Simulation summary

With GGA-PBEsol, we obtain for substitutional Hf on the Co site in L12 TaCo3 (Pm-3m) (1/24 substitution) a DOS near EF (about ±0.4 eV) of 1.024 states/eV per atom. With r²SCAN, we obtain for ZrTiMo2Ge2 (Pmn2_1) a DOS near EF (about ±0.4 eV) of 0.482 states/eV per atom and a ΔH_mix relative to ZrMoGe (Pnma) and TiMoGe (Pnma) of 12.45 meV atom⁻¹. With GGA-PBEsol, we obtain for YCo9Si2 (I4_1/amd) a DOS near EF (about ±0.4 eV) of 1.205 states/eV per atom, a DOS spin polarization near EF of -39.04 % and a highest spin magnetic moment among all atomic sites of 1.092 μB. With GGA-PBEsol, we obtain for CrWCN (P3m1) a DOS near EF (about ±0.4 eV) of 0.505 states/eV per atom. With rev-vdW-DF2, we obtain for substitutional Cd on the La site in orthorhombic LaTiO3 (Pnma) (25% Cd doping) a DOS near EF (about ±0.4 eV) of 0.438 states/eV per atom. With r²SCAN, we obtain for La5Pd2Ga (Fmmm) a DOS near EF (about ±0.4 eV) of 1.036 states/eV per atom. Calculations on substitutional Ge on the Ga site (site 3 of 5) in Ba2Ga7Sn (C222) (1/21 substitution) with GGA-PBEsol yield a DOS near EF (about ±0.4 eV) of 0.291 states/eV per atom. With HSE, we obtain for Pd3Ni3Ag2AuIn6 (R3) a DOS near EF (about ±0.4 eV) of 0.376 states/eV per atom and a ΔH_mix relative to PdNiAuIn2 (P3m1) and PdNiAgIn2 (P3m1) of 1.180 meV atom⁻¹. Calculations on La6PSb5 (C2/m) with vdW-DF2 yield a DOS near EF (about ±0.4 eV) of 0.191 states/eV per atom. With r2SCAN+rVV10, we obtain for Fe substituting for V (4-fold site) in V3C2 (Cmcm) (1 in 18) a DOS near EF (about ±0.4 eV) of 0.557 states/eV per atom. With DFT-LDA, we obtain for L1₂-ordered Pt3Ag a DOS near EF (about ±0.4 eV) of 0.857 states/eV per atom. Calculations on B substituting for C in V4AlC2 (Cmcm) (1 in 12) with GAM yield a DOS near EF (about ±0.4 eV) of 0.659 states/eV per atom.